Calculated properties

PBEsol run on rhombohedral Mg2ZnBe3As3H3 (R3, no. 146) (remark: doubtful: the cell and its end members may not have kept one structure) finished: enthalpy of mixing ΔH_mix from the P3m1 end members MgBeAsH and ZnBeAsH = 10.43 meV per atom